the aqueous conversion of [Ca(C6H6O7)(H2O)5] (dodecahedral, singlet, ligand bound by 1 alcohol OH and 2 carboxyl O, protonated at carboxyl O and coordinated alcohol O) to [Ca(C6H6O7)(H2O)6] (capped trigonal prismatic, singlet, ligand bound by 1 carboxyl O, protonated at alcohol O and carboxyl O) (balanced by liquid water; ligand, in any protonation state: citrate) was studied in r²SCAN-D4/SMD//B3LYP-D4 with no outer waters (remark: not checked against measurements), where its standard Gibbs energy change at 25 °C equals 10.0 kJ/mol.
An F atom (bonded to Si, and to Hf of the surface) of intact adsorbed SiF2 on hydroxylated monoclinic HfO2(-111), with 2.3 terminal OH and 2.3 bridging OH per nm² (coverage 0.76 per nm²) was studied in r²SCAN ΔSCF on r²SCAN+rVV10 geometries (remark: its lab check passed, but had no case like this), where its core-level F 1s binding energy (from the vacuum level of the adsorbate-free surface, calibrated to one measured line) equals 691.29 eV.